Simulation summary

Compound, Symmetry, Case, experiment, Theory, Remark, Result
monoclinic Nb6C5, C2/m, no spin, -, DFT-r2SCAN, -, enthalpy of formation -0.70 eV per atom
Cs4AsS5, "C2/m, no. 12", -, -, DFT-HSE06, -, theoretical min. direct gap 2.52 eV; theoretical band gap including spin-orbit coupling 2.46 eV
PtZrIrS5, P3m1, -, -, r2SCAN+rVV10, -, magnetic moment 0.00 μB per atom
Ga3CuO6, "P21/m, no. 11", -, -, DFT-r2SCAN, -, enthalpy of formation -1.68 eV per atom
cubic Laves phase Co2Sc, -, NM calculation, -, DFT-r2SCAN, -, G 71.6 GPa; modulus of elasticity in tension 189 GPa
NiBi2SrSe5, "P21/m, no. 11", -, -, DFT-r2SCAN, the magnetic order is undecided, largest atom-resolved magnetic moment 0.55 Bohr magnetons; Js 0.00 T; abs((N_↑ − N_↓)/(N_↑ + N_↓)) at EF 0.00 %; energy of the lowest non-ferromagnetic order relative to the ferromagnetic state -3 meV per magnetic atom
InPd6Ba2B, "Fm-3m, no. 225", -, -, DFT-r2SCAN, -, atomic volume 21.6 Å³/atom
Li2V3O5, C2/m, -, -, r2SCAN+U, -, K0 153 GPa
ZnCr2, "P-3m1, no. 164", "u: 5.2, double counting: fixed, kelvin: 600", -, PBEsol+DMFT at 600 K with U = 5.2 eV and a fixed double counting, -, magnetic-ion PDOS normalized to the total DOS at the poorer DMFT gap edge (0 when the gap is absent or determined by a wide band) 0.00 %
Fe22Zn7O40, "Cm, no. 8", -, -, r2SCAN+U, -, magnetic moment 0.00 μB per atom
NiSbAs, "Cc, no. 9", -, -, HSEsol, -, theoretical Eg 0.78 eV
IrRu2O7, "P21/c, no. 14", -, -, r2SCAN+rVV10, -, atomic volume 10.5 Å³/atom
Co3Pd4B3, P63mc, -, -, DFT-r2SCAN, -, theoretical density 9.60 g/cm³; crystal binding energy relative to isolated atoms 5.02 eV per atom; total DOS at the Fermi energy 0.326 per eV per atom
Pd2Fe, "I4/mmm, no. 139", -, -, PBEsol+DMFT at 600 K with a fixed double counting, -, magnetic-ion PDOS normalized to the total DOS at the poorer DMFT gap edge (0 when the gap is absent or determined by a wide band) 0.00 %; average long-lived magnetic moment of the Fe atoms from DMFT 2.93 Bohr magnetons
zinc-blende CuCl, -, -, "formation enthalpy = -137.2 kJ/mol (nantokite, 298 K), cohesive energy = 3.16 eV per atom (heats of formation)", the RPA on formation and cohesion (on r2SCAN's orbitals), -, RPA formation energy -0.64 eV per atom; cohesive energy in the random-phase approximation 2.85 eV per atom
Mo3PN4, "R3m, no. 160", -, -, r2SCAN+rVV10, -, largest atom-resolved magnetic moment 0.09 Bohr magnetons; Js 0.01 T; abs((N_↑ − N_↓)/(N_↑ + N_↓)) at EF 24 %; energy of the lowest non-ferromagnetic order relative to the ferromagnetic state 6 meV per magnetic atom
P3O7, "Pnma, no. 62", -, -, r2SCAN+rVV10, -, atomic volume 11.6 Å³/atom
HfBa2RaO5, "Immm, no. 71", -, -, DFT-r2SCAN, -, magnetic moment 0.00 μB per atom
brucite-type MnO2H2, -, -, -, r2SCAN+U, -, magnetic moment 0.00 μB per atom
Mn6P2Te3, Cmme, -, -, r2SCAN+rVV10, -, magnetic moment 0.00 μB per atom
Sc2HfS5, C2/m, -, -, r2SCAN+rVV10, -, enthalpy of formation -2.04 eV per atom
HoCCl6, "P21/m, no. 11", -, -, r2SCAN+rVV10, -, atomic volume 25.0 Å³/atom
scheelite-type VTbO4, -, NM calculation, -, DFT-r2SCAN, -, theoretical density 6.37 g/cm³
HfCdMgLi2O5, "Cm, no. 8", -, -, the RPA on the volume (on r2SCAN's orbitals), -, volume in the random-phase approximation 10.43 Å³/atom